Calculated properties

Q: What does HSE give for interstitial Al in CuAlBr4 in P-42c?
A: The transition level above valence band (+3/+1) is 0.63 eV, the transition level below conduction band (+3/+1) is 3.35 eV, the transition level above valence band (+1/0) is 2.67 eV, the transition level below conduction band (+1/0) is 1.31 eV, the transition level above valence band (0/-1) is 3.21 eV and the transition level below conduction band (0/-1) is 0.78 eV.

Task: estimate the HSE result for Al on Mg's site in orthorhombic MgGeN2 in Pna21.
Answer: transition level above valence band (+1/0) 4.09 eV and transition level below conduction band (+1/0) 0.05 eV